strontium indium oxide (space group I4/mmm) by r2SCAN+D3(BJ) -> bulk modulus K 133 GPa
Nb10Ge7 (space group P-31m) by PET-MAD-S 1.6 (machine-learned potential) -> bulk modulus K 160 GPa
ordered Mg0.5Cd0.5Te (space group P-4m2) by LDA -> bulk modulus K 42 GPa
NiPtGeSi (space group Pm) by SevenNet-0 (machine-learned potential) -> bulk modulus K 149 GPa
MgNbNi2 (space group Fm-3m) by PET-OMat-S (machine-learned potential) -> bulk modulus K 144 GPa
thallium iridium sulfide TlIrS2 (space group P63/mmc) by HSE06 -> bulk modulus K 78 GPa
zinc gallium tin nitride ZnGa2SnN4 (space group Pm) by r²SCAN -> bulk modulus K 170 GPa
tantalum chromium aluminum carbide TaCr3Al2C2 (space group P3m1) by HSE06 -> bulk modulus K 209 GPa
indium bismuth arsenide In4BiAs2 (space group P1) by PET-OMat-S (machine-learned potential) -> bulk modulus K 30 GPa
Ti3Co4Cu intermetallic (space group R-3m) by r²SCAN -> bulk modulus K 202 GPa
Sc4GeTe3 (space group Pm-3m) by r²SCAN -> bulk modulus K 72 GPa
C12H4F4I2O2 (space group P-1) by rVV10 -> bulk modulus K 13 GPa
Cs5KSb2 (space group P-6m2) by SevenNet-0 (machine-learned potential) -> bulk modulus K 10 GPa
Ag2MgSiTe3S (space group P1) by PET-OMat-S (machine-learned potential) -> bulk modulus K 38 GPa
Pd2InTe (space group P-6m2) by r²SCAN -> bulk modulus K 107 GPa
ruthenium hydride RuH3 (space group Pm-3m), constrained to the FeH3 lattice by MACE-MPA-0 (machine-learned potential) -> bulk modulus K 528 GPa
NbIr2Al5 intermetallic (space group I4/mmm) by HSE06 -> bulk modulus K 169 GPa
Au5Al (space group P4/mmm) by PBEsol -> bulk modulus K 156 GPa
Au2AgPd2Zn2 (space group C2/m) by r²SCAN -> bulk modulus K 136 GPa
LaLuNi4Ga2 intermetallic (space group P-6m2) by HSE12s -> bulk modulus K 97 GPa
BAl3AsSb3 (space group P3m1) by PET-OMat-S (machine-learned potential) -> bulk modulus K 54 GPa
In3La6PSe2 (space group C2/m) by r²SCAN -> bulk modulus K 55 GPa
TiV4Mo (space group F-43m) by r²SCAN -> bulk modulus K 193 GPa
CrAg5 intermetallic (space group C2/m) by SevenNet-0 (machine-learned potential) -> bulk modulus K 89 GPa
Sr4AuAg3 intermetallic (space group Pmm2), constrained to the Sr4AuZn3 lattice by PBEsol -> bulk modulus K 36 GPa
manganese tungsten carbide MnWC2 (space group P63/mmc) by PBEsol -> bulk modulus K 380 GPa
WPd9Au2 (space group I4/mmm) by MACE-MPA-0 (machine-learned potential) -> bulk modulus K 168 GPa
hafnium niobium germanide Hf2NbGe2 (space group P4/mbm) by PET-OMat-S (machine-learned potential) -> bulk modulus K 152 GPa
TiScSrBaO6 (space group F-43m) by SevenNet-0 (machine-learned potential) -> bulk modulus K 146 GPa
cadmium aluminum oxide (space group Imma), constrained to the CdFe2O4 lattice by r²SCAN -> bulk modulus K 129 GPa
cobalt indium aluminum selenide CoInAlSe4 (space group I-4) by SevenNet-0 (machine-learned potential) -> bulk modulus K 27 GPa
SnSeTe (space group C2/m) by rVV10 -> bulk modulus K 44 GPa